{"formula": "ZrAl2Ga", "sg": "P4/mmm", "xc": "PET-OMAD-S (machine-learned potential)", "cell volume per atom [Å³/atom]": 16.7}